We ran RPA on fluorite-type CoSi2 in Fm-3m (on the r2SCAN structure) and found that its cohesive energy is 4.70 eV per atom. Measurements on it find a cohesive energy of 341.1 kcal/mol, or 4.931 eV per atom (latent heat of sublimation). We ran r2SCAN on CdI2-type TiCl2 and found that its cohesive energy is 4.23 eV per atom. When AuI in P42/ncm (on the r2SCAN+rVV10 structure) is calculated with AFQMC, the cohesive energy is 2.53 eV per atom. When AuI (P42/ncm) is measured, the cohesive energy is 117.4 kcal/mol (298 K). When CuSCN in Pbca is calculated with r²SCAN+rVV10, the cohesive energy is 4.78 eV per atom. We ran r2SCAN on Ba2GdInTe5 in Cmc21 and found that its cohesive energy is 3.99 eV per atom. We ran r2SCAN on Rb3Ti3O(PO4)3(P2O7) in Pca21 and found that its cohesive energy is 5.65 eV per atom. When CaTi2O4-type MgCr2O4 is calculated with r²SCAN+rVV10, the cohesive energy is 5.56 eV per atom. When KAg2PS4 in I-42m is calculated with r2SCAN, the cohesive energy is 3.31 eV per atom. We ran r2SCAN on CuSO4·5H2O in P-1 and found that its cohesive energy is 3.75 eV per atom. We ran r²SCAN+rVV10 on GaCl3 in C2/m and found that its cohesive energy is 3.10 eV per atom. Measurements on GaCl3 (phase not stated) find a cohesive energy of 2.97 eV per atom (heats of formation). When Gd(NO3)(OH)2 in P21 is calculated with r2SCAN, the cohesive energy is 4.68 eV per atom. When URu2Si2 in I4/mmm is calculated with r2SCAN, the cohesive energy is 6.31 eV per atom. When Ru3Sn7 in Im-3m is calculated with r2SCAN, the cohesive energy is 4.34 eV per atom. We ran r2SCAN on ThCr2Si2-type BaPd2As2 in I4/mmm and found that its cohesive energy is 4.02 eV per atom. When Ba8Sn4S15 in Pca21 is calculated with r2SCAN, the cohesive energy is 4.45 eV per atom. When beta-MgMoO4 (on the r2SCAN structure) is calculated with RPA, the cohesive energy is 5.30 eV per atom. When ZnBr2 in I41/acd is calculated with r2SCAN, the cohesive energy is 2.42 eV per atom. When ZnBr2 (I41/acd) is measured, the cohesive energy is 2.36 eV per atom (heats of formation). We ran r²SCAN+rVV10 on orthorhombic CrB and found that its cohesive energy is 5.46 eV per atom. We ran r2SCAN on Heusler Ni2VSn in Fm-3m and found that its cohesive energy is 4.44 eV per atom. When wolframite InTaO4 is calculated with r²SCAN+rVV10, the cohesive energy is 6.41 eV per atom. We ran r2SCAN on Si-wadeite (K2Si4O9) and found that its cohesive energy is 5.90 eV per atom. When LiTi2O4 spinel is calculated with r2SCAN, the cohesive energy is 6.28 eV per atom. We ran r2SCAN on magnetite (Fe3O4) and found that its cohesive energy is 5.26 eV per atom. In experiments on Fe3O4 (Fd-3m), the cohesive energy is 3364 kJ/mol (298 K). When BaCoF4 in Cmc21 is calculated with r2SCAN, the cohesive energy is 4.94 eV per atom. We ran r²SCAN+rVV10 on GdScO3 in Pnma and found that its cohesive energy is 7.28 eV per atom. When antiferroelectric KCN (on the r2SCAN structure) is calculated with diffusion Monte Carlo, the cohesive energy is 4.87 eV per atom. We ran r2SCAN on Co2VGa in Fm-3m and found that its cohesive energy is 4.56 eV per atom. When MnPt in P4/mmm is calculated with r²SCAN+rVV10, the cohesive energy is 5.55 eV per atom. When NbCo3 in P63mc is calculated with r2SCAN, the cohesive energy is 5.19 eV per atom. When Li2SO4·H2O in P21 is calculated with r2SCAN, the cohesive energy is 4.22 eV per atom. When 1T-ZrS2 (on the r2SCAN+rVV10 structure) is calculated with RPA, the cohesive energy is 5.53 eV per atom. Experiment gives ZrS2 (P-3m1) a cohesive energy of 5.98 eV per atom (heats of formation). We ran r2SCAN on monazite CePO4 and found that its cohesive energy is 6.37 eV per atom.